First-principles data

ordered In0.6Ga0.4N (I-4m2) was studied in GGA-PBEsol, where its mean atomic volume equals 13.7 Å³/atom.
Zn2TiSnO6 (R3) was studied in HSE06 (remark: without LO-TO splitting), where its highest Γ-point phonon frequency equals 753 1/cm.
Al3B2As5 (Imm2) (-1.5% biaxial strain in the (100) plane) was studied in r²SCAN, where its lowest Γ-point phonon frequency excluding acoustic modes (imaginary reported as negative) equals 81.12 1/cm.
B2PAs (Pmc21) (+2.4% biaxial strain in the (001) plane) was studied in r2SCAN-L, where its elastic strain energy equals 17.65 meV/atom and its mean in-plane stress σ∥ (positive = tensile) equals 9.047 GPa.
Ga4AlBN6 (R3) was studied in PET-OMAD-S (machine-learned potential), where its second-order elastic constant C44 equals 109.9 GPa, its isotropic Poisson ratio (VRH) equals 0.252, its Vickers hardness HV from an empirical formula equals 18.44 GPa, its polycrystalline longitudinal sound velocity equals 8.216 km/s, its speed of sound (shear waves, polycrystal) equals 4.731 km/s and its Debye temperature from elastic constants equals 722.0 K.
BiSb3S4Te2 (Cm) was studied in r2SCAN+D3(BJ), where its mean atomic volume equals 27.5 Å³/atom.
InCdBiBr4Cl2 (C2) was studied in HSE06, where its mean atomic volume equals 35.9 Å³/atom.
zinc-blende MgSe (F-43m) was studied in PBEsol+D4, where its ΔE relative to the WZ phase equals 5.64 meV/atom.
Within PBEsol+D3, ordered AlAs0.25Sb0.75 (I-42m) is found to have a hole effective mass (harmonic mean over directions) of 0.189 m0.
Within GGA-PBEsol, ordered Ta0.5Nb0.5P (Pmm2) (-0.75% biaxial strain in the (010) plane) is found to have a lowest Γ-point phonon frequency excluding acoustic modes (imaginary reported as negative) of 83.33 1/cm.
Ge5Si (P3m1) (+1.6% uniaxial strain along [0001]) was studied in r2SCAN0 (remark: doubtful: the run may have ended in a false, metastable or unconverged electronic or spin state), where its calculated energy gap equals 1.66 eV.
Within LDA, TiSiC2 (P3m1) (remark: doubtful: it includes the strain energy of another functional's geometry) is found to have an enthalpy of formation of -0.12 eV/atom.